Computed values

* Cu6IrO8 in #12: DFT (r2SCAN) ρ 7.37 g/cm³, E_hull (compound itself excluded from the hull) 148 meV per atom, energy of cohesion 4.21 eV atom⁻¹, DOS at the Fermi level 0.32 per eV per atom